Q: What does HSE06 hybrid DFT give for La2BCl (space group R-3m)?
A: The ΔHf is -0.95 eV/atom.

Task: estimate the r2SCAN-L result for WVS3Se (space group P3m1).
Answer: near-Fermi-level density of states (DOS, window half-width ≈ 0.2 eV) 0.253 states/eV per atom, spin polarization near EF -70.46 % and largest on-site spin moment 0.907 Bohr magnetons

Q: What does DFT (PBEsol) give for Lu2O2Te (space group P-3m1) ((10-10) plane strained biaxially by -0.5%)?
A: The lowest ω_opt(Γ) (< 0 if imaginary) is 99.14 cm^-1.

Q: What does DFT (PBEsol) give for Mg6CdZnS8 (space group P4/mmm)?
A: The lowest ω_opt(Γ) (< 0 if imaginary) is -25.46 cm^-1.

Task: estimate the vdW-DF-cx result for AuLi (space group P213).
Answer: near-Fermi-level density of states (DOS, window half-width ≈ 0.2 eV) 0.231 states/eV per atom

Task: estimate the DFT (PBEsol) result for ordered MgS0.2Te0.8 (space group I-4m2).
Answer: ΔHf -0.92 eV/atom

Q: What does r2SCAN+D3(BJ) give for Y2HfTiN2O4 (space group C2)?
A: The direction-averaged hole mass mh (harmonic mean) is 1.171 m0 and the highest Γ-point phonon frequency of the simulation cell is 883.0 cm^-1.

Task: estimate the PET-MAD-S 1.6 (machine-learned potential) result for NbWMo4 (space group P3m1).
Answer: bulk elastic modulus 178 GPa

Task: estimate the DFT (PBEsol) result for TiSi3C4 (space group P-4m2).
Answer: ΔHf -0.15 eV/atom

Task: estimate the HSE06 hybrid DFT result for Sn4SeS5 (space group Pm) (remark: doubtful: it includes the strain energy of another functional's geometry).
Answer: ΔHf -0.30 eV/atom

Q: What does DFT (PBEsol) give for CdInPS (space group R3m) (+2.4% axial strain in the [0001] direction)?
A: The cell volume per atom is 25.3 Å^3/atom.

Task: estimate the DFT (PBEsol) result for In2NAs (space group P3m1) (remark: doubtful).
Answer: c-axis Drude plasma frequency 1.774 eV

Q: What does r2SCAN meta-GGA give for CaSc2Pt3 (space group P4/mmm)?
A: The cell volume per atom is 18.8 Å^3/atom.

Task: estimate the r2SCAN meta-GGA result for CdZn2SeTe2 (space group P2).
Answer: unit cell dimension a 4.157 angstrom, lattice parameter b 9.755 angstrom, cell parameter along the c axis 4.313 angstrom, density 6.193 g/cm³, mean NN distance 2.629 angstrom and mean bond length at the Cd site for 4-fold coordination 2.779 angstrom

Q: What does OFR2 give for Sc6Ga2N (space group Fm-3m)?
A: The theoretical band gap Eg is 0.00 eV.

Task: estimate the DFT (PBEsol) result for CaFeS2O8 (space group C2/m).
Answer: Debye temperature (elastic) 456.0 K